Calculated properties

crystal, case, method, remark, "E_ads − E_ads(clean surface), positive if weaker [eV]"
HCOO adsorbed at Ru(0001) with 1.3 nm⁻² of pre-adsorbed chd, "1.59 nm² cell, chd: 1,3-cyclohexadiene", r2SCAN+rVV10//rev-vdW-DF2, the same calculation in rev-vdW-DF2 missed its lab check on clean surfaces; the search may have missed a lower arrangement of the layer; the clean surface's cell may differ in width, -0.11
MoCp(CO)2(NO) adsorbed on Mo(321) precovered with 10.8 O per nm², periodic surface cell of 1.67 square nanometres, r2SCAN+rVV10//rev-vdW-DF2, the same calculation in rev-vdW-DF2 missed its lab check on clean surfaces; it may split as it lands, 3.44